Calculated properties

Task: estimate the HISS result for Ru(Hf) in monoclinic HfO2 (total magnetic moment 0 μB for q = -2 and 1 μB for q = -3) (remark: a lower electronic state was found; one charge is never the lowest (negative U); from an extrapolated curve; such values missed their lab check).
Answer: Franck–Condon shift d_FC in charge state -3, from the geometry of charge state -2 2.05 eV